Relaxed structures from a DFT study of interstitial H near the interface of Al2O3 on In-terminated InAs(001)

They can include metastable forms and reference structures, such as a clean host or a free molecule. Learned potentials proposed many of the starting structures, and made any amorphous part.

A periodic cell (Al62As40H3In48O104, charge +1), relaxed in HSE06:
257
Lattice="12.2171 0 0 0 12.2171 0 -0.1269 -0.2775 28.9809" pbc="T T T"
In 3.22 5.451 0.076
In 2.693 0.206 0.242
In 8.951 6.224 0.619
In 6.342 8.799 0.69
In 11.909 8.979 0.66
In 6.028 3.229 0.807
In 9.355 11.708 0.793
As 1.396 4.199 1.556
As 4.441 7.339 1.685
As 1.472 10.615 1.765
As 4.444 1.436 1.867
As 10.744 1.378 1.918
As 7.626 4.64 2.232
As 7.511 10.572 2.212
As 10.561 7.449 2.254
In 2.996 8.999 3.233
In 0.081 5.829 3.288
In 2.902 2.956 3.369
In 9.187 2.919 3.477
In 0.05 12.086 3.459
In 5.926 12.16 3.517
In 5.916 6.087 3.555
In 9.081 9.047 3.676
As 1.52 7.461 4.83
As 7.571 1.426 4.946
As 10.744 4.429 4.944
As 4.452 10.497 4.909
As 1.505 1.415 4.985
As 4.426 4.446 4.958
As 10.702 10.605 5.013
As 7.503 7.523 5.082
In 9.13 5.939 6.426
In -0.008 8.963 6.42
In 12.175 2.899 6.512
In 6.029 2.951 6.454
In 2.974 6.009 6.492
In 6.01 9.087 6.533
In 3.002 12.059 6.462
In 9.099 12.105 6.481
As 4.542 1.374 7.973
As 10.616 1.401 8.008
As 7.589 4.448 7.965
As 1.464 4.453 8.01
As 4.539 7.498 8.017
As 10.642 7.468 7.957
As 1.475 10.528 7.957
As 7.574 10.593 8.023
In 3.004 2.904 9.482
In 9.087 2.933 9.508
In 12.112 5.929 9.528
In 6.08 5.956 9.518
In 9.11 9.001 9.477
In 3.049 9.077 9.483
In 12.146 12.045 9.461
In 6.065 12.123 9.559
As 1.519 7.489 10.891
As 1.439 1.378 10.982
As 4.553 4.388 11.01
As 7.609 7.476 11.039
As 10.647 10.526 10.989
As 7.593 1.445 11.076
As 10.606 4.386 11.095
As 4.518 10.605 11.063
In 2.986 5.958 12.418
In 0.076 9.029 12.407
In 6.043 9.001 12.52
In 9.154 12.09 12.499
In 2.964 -0.059 12.555
In 12.131 2.806 12.586
In 6.042 2.92 12.633
In 9.14 5.984 12.61
As 10.903 7.457 13.9
As 7.549 10.624 13.946
As 1.485 4.416 13.969
As 4.395 7.517 13.952
As 1.428 10.613 14.04
As 10.72 1.203 14.201
As 4.461 1.401 14.174
As 7.511 4.518 14.17
In 9.312 9.129 15.107
In 8.821 2.569 15.324
In 3.197 3.258 15.534
In 0.075 5.919 15.547
In 5.771 5.96 15.581
H 8.304 7.71 15.604
In 2.96 9.174 15.56
In 5.899 11.903 15.598
O 7.237 1.326 15.933
In 12.074 11.722 15.864
O 11.082 9.913 16.232
O 4.755 10.098 16.178
O 4.053 4.98 16.467
O 11.048 5.003 16.794
O 6.464 7.495 16.851
O 1.469 6.725 16.985
O 3.852 7.665 17.233
Al 5.246 8.703 17.164
O 1.395 0.042 17.337
O 8.59 9.677 17.314
O 2.395 2.64 17.363
O 8.981 2.616 17.374
Al 3.099 6.068 17.533
O 9.847 7.596 17.509
Al 8.06 7.932 17.513
O 1.864 9.621 17.55
Al 7.267 1.349 17.694
O 11.498 1.573 17.734
O 8.246 5.28 17.73
Al 9.909 5.846 17.72
O 5.937 0.127 17.802
Al 10.674 9.179 17.785
Al 0.975 1.648 17.956
Al 1.372 8.066 18.147
O 8.638 0.419 18.383
Al 8.247 3.74 18.512
O 5.913 9.589 18.491
Al 8.781 10.93 18.513
Al 1.952 11.086 18.527
Al 9.997 1.69 18.658
O 6.729 2.785 18.655
O 11.997 8.457 18.829
O 10.532 10.687 18.774
Al 5.251 11.167 18.846
Al 2.915 3.195 18.986
O 2.645 4.939 18.954
O 7.618 7.627 19.264
O 3.553 11.146 19.274
O 5.526 5.139 19.363
O 2.384 7.42 19.434
O 10.046 5.857 19.472
O 1.568 2.178 19.596
O 9.208 2.981 19.801
Al 6.353 6.512 19.882
O 8.136 10.207 19.915
O 0.827 11.535 19.94
Al 5.798 3.545 19.973
O 4.212 2.697 20.099
Al 6.682 9.143 20.111
Al 11.226 11.512 20.156
O 10.629 0.933 20.268
Al 1.984 5.765 20.439
O 0.252 6.212 20.361
O 5.288 7.882 20.354
O 11.515 3.432 20.514
Al 11.635 7.856 20.467
Al 11.143 5.091 20.595
Al 3.57 7.956 20.608
O 5.727 10.834 20.6
Al 9.03 6.663 20.742
O 9.906 8.191 20.86
Al 0.81 2.833 21.036
O 7.444 6.062 21.206
Al 10.06 2.373 21.324
Al 4.043 10.884 21.275
O 2.989 9.433 21.367
Al 8.967 9.751 21.409
Al 1.46 -0.005 21.504
O 3.19 0.241 21.528
O 6.7 3.568 21.49
O 1.758 4.237 21.545
O 10.607 10.584 21.545
O 5.854 1.064 21.624
O 3.181 6.532 21.573
Al 4.204 1.734 21.693
O 7.426 8.726 21.789
O 10.084 5.636 21.868
O 0.199 8.368 21.91
O 0.741 1.459 22.126
O 8.719 1.614 22.271
Al 6.455 11.67 22.272
O 8.182 11.083 22.384
Al 7.038 2.139 22.498
O 0.886 10.947 22.536
Al 7.115 5.093 22.657
Al 1.656 9.279 22.674
O 10.867 2.994 22.925
O 4.951 10.915 22.881
O 3.902 2.725 23.049
O 5.333 5.136 23.046
Al 4.053 6.33 23.077
Al 11.438 10.822 23.127
Al 1.495 4.542 23.335
O 0.052 5.498 23.258
Al 6.739 8.08 23.26
Al 8.941 0.176 23.387
O 10.803 0.256 23.446
O 8.527 4.317 23.408
Al 10.397 4.862 23.513
Al 12.092 7.309 23.457
O 4.961 7.789 23.512
O 7.049 0.508 23.715
Al 11.963 1.743 23.674
O 1.52 7.865 23.787
O 7.37 6.57 23.901
O 2.694 9.897 24.015
O 6.497 2.883 24.093
Al 4.877 3.731 24.059
O 2.866 5.411 24.088
O 0.976 3.147 24.257
O 10.567 6.814 24.268
O 11.487 9.528 24.278
Al 3.994 10.951 24.361
O 6.764 9.216 24.594
O 3.903 0.306 24.959
Al 8.287 3.658 25.018
O 8.922 11.497 24.995
O 0.388 1.007 25.317
Al 6.624 1.283 25.268
O 10.02 4.226 25.317
Al 5.052 8.302 25.333
Al 2.092 8.737 25.283
Al 7.485 10.544 25.388
O 4.621 4.521 25.688
Al 7.279 6.401 25.714
O 3.428 7.584 25.685
O 8.236 2.023 25.787
Al 3.378 5.797 25.811
O 4.545 9.963 25.781
Al 1.196 2.521 25.887
Al 10.364 6.919 25.974
Al 11.859 9.46 26.026
O 7.235 4.639 26.091
O 6.454 11.829 26.098
O 0.735 7.936 26.153
O 1.279 10.329 26.194
O 5.421 2.114 26.286
O 5.889 7.182 26.329
Al 3.882 1.268 26.365
O 8.699 7.088 26.471
Al 0.53 11.908 26.515
O 11.183 11.098 26.631
O 2.675 2.388 26.672
Al 9.497 11.388 26.674
Al 10.863 4.127 26.849
O 10.643 8.45 26.85
Al 5.82 3.771 26.937
O 11.439 5.814 26.91
O 8.308 10.015 26.91
Al 5.12 11.075 26.995
O 0.161 3.277 27.068
O 2.254 5.643 27.163
Al 0.757 6.655 27.345
Al 8.576 2.033 27.558
O 3.96 -0.031 27.65
Al 9.043 8.576 27.687
O 8.975 0.322 27.901
O 10.049 2.924 27.905
H 6.885 10.135 27.892
O 0.883 0.502 28.081
O 7.099 2.779 28.121
H 9.385 5.17 28.189
O 5.953 10.084 28.201
O 4.879 4.218 28.432
In 11.961 2.199 28.861
O 0.802 7.254 28.941
O 7.967 7.768 28.899
O 10.009 9.697 28.943

A periodic cell (Al62As40H3In48O104, charge +1), relaxed in HSE06:
257
Lattice="12.2171 0 0 0 12.2171 0 -0.1269 -0.2775 28.9809" pbc="T T T"
In 3.242 5.568 0.022
In 2.706 0.167 0.313
In 6.336 8.771 0.487
In 12.009 8.965 0.546
In 8.995 6.164 0.563
In 9.41 11.689 0.725
In 6.037 3.294 0.866
As 1.428 4.215 1.475
As 4.491 7.343 1.665
As 1.492 10.576 1.796
As 10.785 1.343 1.893
As 4.431 1.485 1.871
As 7.447 10.593 2.004
As 10.65 7.41 2.126
As 7.672 4.653 2.25
In 3.035 8.969 3.239
In 0.09 5.79 3.282
In 9.211 2.875 3.45
In 2.877 2.991 3.361
In 9.06 9.028 3.465
In 0.049 12.053 3.469
In 5.943 12.152 3.455
In 5.916 6.078 3.552
As 1.526 7.437 4.808
As 7.578 1.396 4.911
As 10.741 4.408 4.922
As 4.479 10.5 4.877
As 10.647 10.549 4.926
As 1.5 1.414 4.96
As 4.424 4.443 4.95
As 7.535 7.549 4.999
In 6.032 2.928 6.431
In 9.122 5.947 6.387
In 12.181 8.946 6.373
In 3.008 12.053 6.434
In 12.169 2.882 6.504
In 2.971 6.001 6.496
In 6.034 9.079 6.498
In 9.1 12.066 6.451
As 4.537 1.364 7.95
As 7.581 4.449 7.925
As 10.634 7.456 7.93
As 1.455 10.521 7.904
As 10.601 1.383 7.98
As 1.456 4.436 7.996
As 4.548 7.501 7.989
As 7.57 10.583 8.008
In 12.141 12.037 9.442
In 2.996 2.888 9.475
In 9.071 2.928 9.488
In 6.069 5.944 9.508
In 12.092 5.907 9.512
In 9.1 8.985 9.464
In 3.032 9.077 9.452
In 6.054 12.115 9.549
As 1.509 7.467 10.851
As 1.427 1.369 10.976
As 4.544 4.368 10.999
As 7.598 7.465 11.024
As 10.629 10.527 10.962
As 4.495 10.604 11.04
As 7.569 1.453 11.059
As 10.578 4.383 11.088
In 2.967 5.94 12.401
In 0.039 8.99 12.358
In 6.035 9.007 12.501
In 9.12 12.083 12.481
In 2.972 -0.043 12.566
In 12.108 2.8 12.582
In 9.11 5.979 12.631
In 6.022 2.911 12.658
As 4.389 7.505 13.904
As 10.843 7.496 13.9
As 7.504 10.649 13.937
As 1.447 4.424 13.969
As 1.425 10.557 13.965
As 10.66 1.214 14.189
As 4.464 1.391 14.219
As 7.472 4.524 14.203
In 9.219 9.144 15.156
In 8.774 2.574 15.378
In 3.179 3.282 15.535
In 0.01 5.938 15.528
In 2.949 9.14 15.52
In 5.723 6.004 15.619
H 8.253 7.701 15.63
In 12.02 11.65 15.709
In 5.894 11.876 15.708
O 7.205 1.319 16.005
O 4.748 10.082 16.113
O 10.994 9.902 16.26
O 4.008 5.012 16.493
O 10.895 5.126 16.75
O 6.394 7.535 16.905
O 1.392 6.708 16.98
O 3.776 7.7 17.127
O 1.17 0.064 17.217
Al 5.173 8.752 17.202
O 2.384 2.603 17.342
O 8.313 9.796 17.267
O 8.93 2.651 17.421
O 1.744 9.621 17.471
Al 3.033 6.099 17.568
O 9.742 7.716 17.595
Al 7.956 8.06 17.58
Al 9.802 5.942 17.75
Al 7.262 1.345 17.772
O 11.46 1.788 17.803
O 8.163 5.324 17.832
Al 10.729 9.187 17.846
O 6.011 0.061 17.923
Al 0.924 1.673 17.932
Al 1.331 8.067 18.123
O 8.659 0.45 18.445
Al 1.85 11.138 18.375
Al 8.667 10.944 18.529
Al 8.214 3.765 18.57
O 5.7 9.611 18.6
Al 9.981 1.745 18.71
O 6.724 2.776 18.735
O 10.425 10.654 18.799
O 2.614 4.872 18.943
O 11.996 8.449 18.905
O 3.42 11.465 18.912
Al 2.931 3.133 18.959
Al 5.095 11.224 18.973
O 2.426 7.351 19.304
O 7.557 7.707 19.306
O 5.529 5.122 19.433
O 10.038 5.893 19.492
O 1.594 2.126 19.596
O 9.207 3.035 19.859
Al 6.383 6.502 19.892
O 0.776 11.534 19.865
Al 5.796 3.536 20.042
O 8.027 10.224 19.957
O 4.228 2.64 20.08
Al 11.184 11.511 20.143
Al 6.567 9.152 20.185
O 10.609 0.935 20.307
O 0.239 6.18 20.343
Al 1.949 5.7 20.41
O 5.27 7.816 20.356
O 11.543 3.392 20.495
Al 11.141 5.04 20.542
Al 3.562 7.91 20.535
Al 11.634 7.818 20.557
O 5.539 10.789 20.748
Al 9.077 6.61 20.843
Al 0.835 2.799 21.035
O 9.892 8.16 20.958
O 7.473 6.072 21.239
O 2.975 9.414 21.23
Al 1.527 -0.051 21.396
Al 10.091 2.392 21.361
Al 8.923 9.73 21.423
O 3.103 6.508 21.493
O 10.597 10.54 21.513
O 3.283 0.093 21.607
O 5.924 1.078 21.645
Al 4.228 1.644 21.628
O 6.689 3.58 21.575
O 1.72 4.231 21.567
O 10.123 5.523 21.878
O 7.349 8.806 21.927
Al 4.075 10.664 21.895
O 0.286 8.283 21.963
O 0.82 1.403 22.101
Al 6.593 11.72 22.215
O 8.765 1.67 22.346
O 0.84 10.938 22.441
O 8.271 11.151 22.358
Al 1.652 9.34 22.495
Al 7.071 2.166 22.586
Al 7.09 5.145 22.703
O 3.842 2.693 22.929
O 10.969 2.98 22.939
O 5.291 5.165 23.001
Al 4.044 6.405 22.952
Al 11.418 10.773 23.076
O 5.349 10.926 23.147
O 4.831 7.908 23.184
Al 1.513 4.583 23.346
Al 8.975 0.194 23.441
O 0.141 5.614 23.422
Al 6.541 8.155 23.375
O 10.844 0.216 23.498
O 8.46 4.342 23.512
Al 12.057 1.701 23.638
Al 10.453 4.954 23.58
O 2.997 10.401 23.593
O 7.147 0.564 23.768
Al 0.023 7.436 23.788
O 1.778 8.237 23.828
Al 4.796 3.73 23.906
O 2.862 5.571 24.036
O 7.243 6.623 23.96
O 6.348 2.84 24.178
O 11.481 9.402 24.173
O 1.078 3.139 24.257
O 10.481 6.732 24.28
Al 4.258 11.297 24.422
O 4.506 0.669 25.039
O 6.578 9.085 24.964
O 8.925 11.371 24.98
Al 8.324 3.627 25.103
Al 2.642 9.183 25.059
O 0.596 0.915 25.246
Al 6.467 1.264 25.275
O 10.058 4.14 25.342
O 4.495 4.487 25.55
Al 7.494 10.467 25.541
Al 3.443 5.962 25.713
Al 7.31 6.39 25.743
O 0.389 7.551 25.683
O 3.545 7.769 25.774
O 4.206 10.155 25.768
O 8.183 2 25.874
Al 1.309 2.466 25.857
Al 11.964 9.295 25.886
Al 10.442 6.892 26.002
O 1.413 10.174 26.004
Al 5.193 8.432 26.134
O 7.247 4.612 26.159
O 6.454 11.737 26.234
Al 0.662 11.799 26.424
O 5.798 6.835 26.476
O 8.739 7.082 26.487
O 11.36 10.947 26.469
Al 4.086 1.355 26.606
Al 9.675 11.2 26.584
O 5.634 2.218 26.695
O 2.757 2.342 26.718
Al 5.656 4.043 26.779
Al 10.92 4.04 26.852
O 10.724 8.428 26.895
O 8.434 9.953 26.939
O 0.209 3.156 27.02
O 2.315 5.665 27.047
O 11.408 5.722 27.041
Al 0.766 6.605 27.136
Al 5.11 10.955 27.094
Al 8.788 1.826 27.547
O 4.063 -0.043 27.745
Al 9.119 8.547 27.734
O 5.512 9.376 27.701
O 9.351 0.193 27.79
H 6.627 1.81 27.86
O 10.108 2.883 27.941
O 0.971 0.371 28.01
H 9.121 5.003 28.115
O 4.995 4.295 28.407
O 7.315 1.966 28.557
O 0.984 7.503 28.569
In 12.048 2.11 28.838
O 8.04 7.737 28.928
O 10.096 9.671 28.964

A periodic cell (Al62As40H3In48O104, charge -1), relaxed in HSE06:
257
Lattice="12.2171 0 0 0 12.2171 0 -0.1269 -0.2775 28.9809" pbc="T T T"
In 3.303 5.492 0.005
In 2.7 0.149 0.223
In 6.321 8.871 0.502
In 11.936 9 0.522
In 6.122 3.004 0.61
In 8.927 6.145 0.59
In 9.265 11.784 0.647
As 1.42 4.212 1.458
As 4.487 7.357 1.646
As 4.39 1.455 1.824
As 1.468 10.583 1.756
As 10.739 1.337 1.895
As 7.531 4.575 2.136
As 10.635 7.4 2.116
As 7.505 10.554 2.083
In 0.096 5.792 3.246
In 3.009 8.968 3.188
In 2.895 2.995 3.31
In 9.155 2.92 3.355
In 0.045 12.067 3.424
In 5.912 12.142 3.383
In 5.919 6.069 3.489
In 9.112 9.018 3.5
As 1.516 7.444 4.801
As 1.503 1.424 4.933
As 7.558 1.4 4.862
As 10.715 4.406 4.881
As 4.424 4.452 4.931
As 4.462 10.494 4.852
As 10.679 10.569 4.948
As 7.533 7.526 4.985
In 6.032 2.927 6.388
In 9.121 5.938 6.363
In -0.025 8.952 6.373
In 3.003 12.056 6.399
In 9.082 12.088 6.409
In 12.153 2.887 6.454
In 2.968 6.002 6.467
In 6.028 9.072 6.455
As 4.53 1.371 7.933
As 7.576 4.444 7.917
As 10.627 7.458 7.924
As 1.464 10.531 7.91
As 10.594 1.39 7.964
As 1.442 4.437 7.976
As 4.544 7.505 7.978
As 7.561 10.587 7.984
In 9.094 8.995 9.441
In 3.04 9.083 9.445
In 12.136 12.048 9.425
In 2.988 2.893 9.45
In 9.071 2.932 9.474
In 6.067 5.948 9.488
In 12.09 5.913 9.495
In 6.05 12.122 9.523
As 1.507 7.475 10.847
As 1.423 1.377 10.976
As 4.537 4.372 10.991
As 7.594 7.474 11.018
As 10.623 10.537 10.955
As 4.499 10.616 11.042
As 7.564 1.458 11.054
As 10.577 4.388 11.086
In 2.966 5.945 12.394
In 0.037 9.003 12.352
In 6.038 9.02 12.5
In 9.115 12.091 12.477
In 2.971 -0.034 12.566
In 12.108 2.811 12.582
In 9.109 5.987 12.621
In 6.017 2.918 12.652
As 4.385 7.515 13.901
As 10.844 7.506 13.899
As 7.502 10.664 13.946
As 1.448 4.435 13.979
As 1.424 10.566 13.974
As 10.656 1.223 14.192
As 4.46 1.403 14.231
As 7.465 4.537 14.205
In 9.222 9.155 15.157
In 8.771 2.587 15.384
In 0.019 5.959 15.537
In 2.95 9.146 15.531
In 3.178 3.298 15.555
In 5.714 6.022 15.626
H 8.257 7.714 15.632
In 12.022 11.666 15.722
In 5.89 11.888 15.73
O 7.204 1.329 16.016
O 4.753 10.087 16.111
O 10.999 9.91 16.261
O 4.006 5.029 16.513
O 10.903 5.144 16.756
O 6.4 7.559 16.898
O 1.401 6.726 16.992
O 3.786 7.713 17.129
O 1.164 0.078 17.236
Al 5.178 8.771 17.216
O 8.333 9.807 17.269
O 2.386 2.616 17.361
O 8.938 2.662 17.424
O 1.752 9.635 17.483
Al 3.039 6.119 17.602
O 9.745 7.721 17.599
Al 7.96 8.072 17.587
Al 7.271 1.352 17.784
O 11.466 1.811 17.802
O 8.17 5.326 17.828
Al 9.807 5.949 17.762
Al 10.728 9.197 17.847
O 6.024 0.067 17.945
Al 0.927 1.688 17.959
Al 1.34 8.083 18.139
O 8.674 0.459 18.443
Al 1.859 11.153 18.39
Al 8.679 10.954 18.536
Al 8.222 3.772 18.58
O 5.709 9.634 18.607
Al 9.993 1.756 18.719
O 6.734 2.783 18.738
O 10.44 10.667 18.801
O 11.996 8.457 18.898
O 3.435 11.497 18.885
Al 2.934 3.145 18.981
O 2.617 4.885 18.965
Al 5.103 11.241 19.015
O 2.445 7.369 19.312
O 7.554 7.713 19.299
O 5.537 5.12 19.428
O 10.038 5.887 19.503
O 1.592 2.15 19.619
O 9.219 3.039 19.861
Al 6.387 6.505 19.893
O 0.793 11.541 19.884
O 8.035 10.224 19.951
O 4.241 2.632 20.07
Al 5.802 3.535 20.05
Al 6.567 9.161 20.196
Al 11.199 11.516 20.155
O 10.623 0.94 20.303
O 0.24 6.187 20.333
O 5.271 7.819 20.336
Al 1.948 5.706 20.44
O 11.554 3.397 20.504
Al 11.149 5.043 20.56
Al 11.638 7.826 20.553
Al 3.57 7.925 20.57
O 5.535 10.78 20.78
Al 9.085 6.609 20.863
O 9.897 8.162 20.95
Al 0.843 2.817 21.078
O 7.48 6.056 21.225
O 2.988 9.436 21.25
Al 1.543 -0.045 21.428
Al 10.099 2.39 21.375
Al 8.929 9.736 21.423
O 3.105 6.515 21.506
O 10.607 10.541 21.514
O 3.297 0.09 21.602
O 5.933 1.075 21.65
Al 4.238 1.634 21.631
O 6.705 3.568 21.57
O 1.715 4.258 21.598
O 10.13 5.528 21.891
O 0.304 8.307 21.93
O 7.367 8.796 21.911
Al 4.082 10.662 21.997
O 0.824 1.407 22.121
Al 6.602 11.73 22.247
O 8.773 1.661 22.339
O 8.278 11.159 22.342
Al 1.649 9.353 22.489
O 0.845 10.951 22.469
Al 7.081 2.162 22.61
Al 7.09 5.125 22.698
O 3.832 2.718 22.885
O 10.973 2.977 22.941
O 5.292 5.151 22.993
Al 4.051 6.399 22.968
O 4.839 7.914 23.127
Al 11.414 10.771 23.09
O 5.406 10.903 23.196
Al 1.538 4.633 23.398
O 0.154 5.654 23.433
Al 6.547 8.145 23.355
Al 8.968 0.184 23.457
O 10.835 0.21 23.511
O 8.462 4.326 23.514
Al 10.433 4.968 23.608
O 3.057 10.454 23.624
Al 12.058 1.711 23.663
O 7.162 0.583 23.776
Al 0.022 7.464 23.826
O 1.758 8.299 23.836
Al 4.791 3.707 23.904
O 7.248 6.604 23.91
O 2.9 5.607 24.079
O 6.358 2.847 24.178
O 11.457 9.379 24.156
O 1.074 3.17 24.265
O 10.458 6.729 24.295
Al 4.368 11.287 24.538
O 4.52 0.741 24.945
O 6.579 9.025 24.944
O 8.882 11.315 24.959
Al 8.305 3.611 25.119
Al 2.626 9.252 25.082
O 0.565 0.953 25.256
Al 6.457 1.242 25.328
O 10.043 4.152 25.345
O 4.467 4.385 25.537
Al 7.431 10.436 25.555
Al 7.218 6.361 25.691
O 0.378 7.583 25.685
Al 3.633 6.018 25.768
O 3.447 7.822 25.769
O 4.22 10.137 25.836
O 8.157 1.999 25.905
Al 1.299 2.503 25.874
Al 11.936 9.292 25.886
Al 10.361 6.88 26.017
O 1.373 10.209 25.994
Al 5.107 8.457 26.063
O 7.211 4.604 26.156
O 5.549 6.715 26.187
O 6.362 11.69 26.183
O 11.331 10.937 26.42
Al 0.625 11.816 26.421
Al 4.05 1.341 26.537
O 8.631 7.073 26.466
Al 9.647 11.17 26.558
O 5.618 2.158 26.733
O 2.751 2.372 26.71
Al 5.635 3.94 26.753
Al 10.907 4.057 26.86
O 10.641 8.433 26.864
O 0.208 3.196 27.039
O 11.414 5.741 27.012
O 8.376 9.965 26.959
O 2.393 5.716 27.065
Al 0.801 6.622 27.113
Al 5.187 10.948 27.409
O 3.805 -0.108 27.521
Al 8.718 1.804 27.611
O 5.562 9.187 27.619
O 9.425 0.193 27.731
Al 9.059 8.558 27.752
O 10.095 2.875 27.901
O 0.88 0.378 28.016
H 9.225 5.064 28.127
O 5.021 4.258 28.382
O 0.92 7.573 28.526
In 11.957 2.082 28.811
O 7.582 1.746 28.881
O 7.997 7.717 28.934
O 10.022 9.703 28.962
H 5.642 11.244 28.965
